Calculated properties

1. triclinic CuTiF6 (copper(II) hexafluorotitanate) (P-1, No. 2): HSE06 formation energy -2.94 eV per atom
2. orthorhombic Na2ZnSnS4 (Pmn2_1, No. 31): HSE06 formation energy -0.92 eV per atom
3. orthorhombic ordered Sn0.75Ge0.25O2 (Immm, No. 71): HSE06 formation energy -1.65 eV per atom
4. orthorhombic La2InSi2 (Pbam, No. 55): r2SCAN formation energy -0.77 eV per atom
5. orthorhombic Eu (europium) (Cmme, No. 67): r2SCAN formation energy 0.00 eV per atom
6. hexagonal Zr3Nb2Ge3 (P6_3/mcm, No. 193): r2SCAN+rVV10 formation energy -0.83 eV per atom
7. trigonal MnFe4Ga (P3m1, No. 156): r2SCAN formation energy 0.01 eV per atom
8. tetragonal TiTa8 (I4/mmm, No. 139): r2SCAN+rVV10 formation energy 0.03 eV per atom